Calculated properties

Within a mean-field microkinetic model on optB88-vdW//rev-vdW-DF2 (worse than guessing on published processes), two-step thermal ALD of W on W(110), with a WBr5 dose followed by a 1,3-cyclohexadiene dose (doses: 10 Pa for 2 s then 100 Pa for 10 s, with 5 s purges, chd: 1,3-cyclohexadiene) (remark: this model missed its lab check; no growth of W; that may be false, as this functional puts deposition too far uphill) is found to have a net GPC (W, 100 °C) of 0.00 atoms/nm², a net GPC (W, 300 °C) of 0.00 atoms/nm² and a net GPC (W, 400 °C) of -0.10 atoms/nm².